Computed values

At the r2SCAN shifted to the HSE06 gap level, tetragonal In₃Ru (P4₂/mnm) shows a no(589 nm) of 5.16 and a refractive index for 589 nm light polarised parallel to the c-axis of 3.94.
At the r2SCAN+U+rVV10 shifted to the HSE06 gap level, triclinic V₆O₅F₁₉ (P1) shows an index of refraction at 589 nm along a principal axis tilted 38° from a of 1.84, a refractive index (589 nm, 4° from c) of 1.88 and a refractive index for 589 nm light polarised at an angle of 39° to the b-axis of 1.93.
According to r2SCAN+rVV10 shifted to the HSE06 gap, monoclinic Pr₂LiNaTe₄ (P2/m) has a n(589 nm) for E ⊥ bc of 3.02, a refractive index nb at 589 nm of 3.30 and a refractive index for 589 nm light polarised parallel to the c-axis of 3.30.
At the r2SCAN shifted to the HSE06 gap level, orthorhombic Pu₂HgLiO₈ (Cmmm) shows a n (E ∥ a, λ = 589 nm) of 2.47, a refractive index nb at 589 nm of 2.66 and a refractive index for 589 nm light polarised parallel to the c-axis of 3.00.